Simulation summary

When trigonal V₂SSe₃ (space group P3m1) (on the lattice of Mo2SSe3) is calculated with PBE+D3(BJ), the DOS within ~0.2 eV of EF is 0.378 states/eV per atom, the spin polarization ratio near the Fermi energy is -17.85 % and the maximum local spin moment is 0.824 μ_B.